CuAgCdSiS2Te2 in C2 | PET-OMAD-S (machine-learned potential) | formation energy: -0.27 eV per atom
Cs₂GeP₂ in Ibam | r2SCAN+SOC | formation energy: -0.52 eV per atom
cesium beryllium bromide (CsBeBr₃) in Cmc2₁ | MS2 (remark: doubtful: it includes the strain energy of another functional's geometry) | formation energy: -1.54 eV per atom
potassium aluminum sulfide (KAlS₂) in R3̄m | SCAN (remark: doubtful: it includes the strain energy of another functional's geometry) | formation energy: -1.41 eV per atom
In₂Ga₂S₅Se in C2 | HSE | formation energy: -0.58 eV per atom
Cu₂ZnGeS₃Te in Cm | HSE (remark: doubtful: it includes the strain energy of another functional's geometry) | formation energy: -0.46 eV per atom
AgGeSb in F4̄3m | HSE (remark: doubtful: it includes the strain energy of another functional's geometry) | formation energy: 0.25 eV per atom
intermetallic Ag₄Al in Immm | BEEF-vdW | formation energy: 0.00 eV per atom